ωB97M-V with measured sublimation enthalpies run on the reaction Ir(acac)3(g) + 24 N2O(g) → Ir(s) + 15 CO2(g) + 21/2 H2(g) + 24 N2(g), acac: acetylacetonate (remark: this method missed its lab check) finished: ΔH_rxn(298 K) = -70.75 eV
ωB97M(2) with measured sublimation enthalpies run on reaction RuCp2(g) + CH3OH(g) → Ru(s) + 2 CpH(g) + HCHO(g) (remark: the same calculation in ωB97M-V missed its lab check) finished: ΔH_rxn(298 K) = 1.85 eV
ωB97M-V with measured sublimation enthalpies run on reaction Rh(EtCp)(chd)(g) + 9/4 (CH3)3CNH2(g) → Rh(s) + 79/8 C2H4(g) + 9/4 HCN(g), chd: 1,3-cyclohexadiene (remark: this method missed its lab check) finished: ΔH_rxn(298 K) = 9.37 eV
ωB97M-V with measured sublimation enthalpies run on the reaction Mo(N(CH3)2)4(g) + 3 Zn(C2H5)2(g) → Mo(s) + 3 Zn(g) + HN(CH3)2(g) + 15/2 C2H4(g) + 3 HCN(g) + 7 H2(g) (remark: this method missed its lab check) finished: ΔH_rxn(298 K) = 9.68 eV